First-principles data

Compound  Symmetry  Functional  Result  measured
MoVNbLiB6  Pnma, no. 62  DFT-r2SCAN  shear modulus μ 202 GPa; modulus of elasticity in tension 478 GPa  -
MoMn2ZnO6  R3, no. 146  r2SCAN+U+rVV10  shear modulus μ 34 GPa; modulus of elasticity in tension 90 GPa  -
rhombohedral Bi  R-3m  r2SCAN+rVV10  shear modulus μ 17 GPa; modulus of elasticity in tension 44 GPa  shear modulus = 12.2 GPa (polycrystal, 298 K), Young's modulus = 31.7 GPa (in tension)
Sc2S3  R-3c  DFT-r2SCAN  shear modulus μ 39 GPa; modulus of elasticity in tension 102 GPa  -
TiFeO3F  P21, no. 4  r2SCAN+U  shear modulus μ 83 GPa; modulus of elasticity in tension 216 GPa  -
Ir2Sc2FeNa3O9  P-6m2, no. 187  DFT-r2SCAN  shear modulus μ 70 GPa; modulus of elasticity in tension 179 GPa  -
Cu3LuO4  Pm-3n, no. 223  r2SCAN+U  shear modulus μ 51 GPa; modulus of elasticity in tension 140 GPa  -
Mn3Hf2SiH3  R3m, no. 160  DFT-r2SCAN  shear modulus μ 104 GPa; modulus of elasticity in tension 251 GPa  -
MnN2  P-4m2, no. 115  DFT-r2SCAN  shear modulus μ 28 GPa; modulus of elasticity in tension 69 GPa  -
IrBa4O7  C2, no. 5  DFT-r2SCAN  shear modulus μ 36 GPa; modulus of elasticity in tension 95 GPa  -
Al3Zn5Cu2Ni8Ta2  R3m, no. 160  DFT-r2SCAN  shear modulus μ 48 GPa  -
In3SnGeBiAs2  R3m, no. 160  DFT-r2SCAN  shear modulus μ 24 GPa; modulus of elasticity in tension 63 GPa  -
Pd3CoCa5LiN2  Pmm2, no. 25  DFT-r2SCAN  shear modulus μ 32 GPa; modulus of elasticity in tension 83 GPa  -
Mg3Li5GeN5  P1, no. 1  DFT-r2SCAN  shear modulus μ 72 GPa; modulus of elasticity in tension 172 GPa  -
Ti2Hf2ScAuBa6O18  P3m1, no. 156  DFT-r2SCAN  shear modulus μ 67 GPa; modulus of elasticity in tension 173 GPa  -
InTiO3  P-1  r2SCAN+U  shear modulus μ 68 GPa; modulus of elasticity in tension 181 GPa  -
Ni2FeGaMo2O8  Pmma  r2SCAN+U  shear modulus μ 67 GPa; modulus of elasticity in tension 179 GPa  -
MoFeO3  R-3, no. 148  r2SCAN+U  shear modulus μ 71 GPa; modulus of elasticity in tension 187 GPa  -
Mn6TaTi  Fm-3m, no. 225  DFT-r2SCAN  shear modulus μ 58 GPa; modulus of elasticity in tension 150 GPa  -
Li8Mn3Ti4O15  Cmc21  r2SCAN+U  shear modulus μ 52 GPa; modulus of elasticity in tension 135 GPa  -
TiNi  P31m  DFT-r2SCAN  shear modulus μ 40.5 GPa; modulus of elasticity in tension 112 GPa  TiNi (austenite, Pm-3m): Young's modulus = 83 GPa (approximate); TiNi (phase not stated): shear modulus = 27 GPa (parent (austenite) phase)
Fe2Rh  P-3m1  DFT-r2SCAN  shear modulus μ 106 GPa; modulus of elasticity in tension 272 GPa  -
KTlBr4  Pnna  r2SCAN+rVV10  shear modulus μ 6 GPa; modulus of elasticity in tension 15 GPa  -
PtTe  R-3m, no. 166  DFT-r2SCAN  shear modulus μ 25 GPa; modulus of elasticity in tension 65 GPa  -